According to HSE06, kesterite Ag2ZnGeS4 has an E_form of -0.50 eV per atom. Experiment gives Ag2ZnGeS4 (phase not stated) a formation enthalpy of -448.9 kJ/mol (298.15 K, from equilibrium with GeS, Ge and ZnS, extrapolated from about 500 K, EMF of galvanic cells).
At the r2SCAN level, MnCo5Ga6 in Immm shows an elastic shear modulus of 69 GPa and a Young's modulus of 183 GPa.
According to HSE06, Y3VO6 in R-3 has a volume of 13.5 Å³/atom.
According to r2SCAN, CdGa2GeN4 in I-42m has a magnetic moment per atom of 0.00 Bohr magnetons per atom.